First-principles data

alpha-quartz GeO2 (space group P3121), F on O's site next to interstitial H, charge +1, spin 1/2, about C1 symmetry, nucleus: Ge with 3 O at 1.76 to 1.94 Å, part of the defect and with the most spin
functional: r2SCAN on HSE06 geometries
remark: this charge is never the stable one
quadrupole coupling eQVzz/h of ⁷³Ge: -63.8 MHz
net spin on the atom (in its Voronoi cell): 0.461 electrons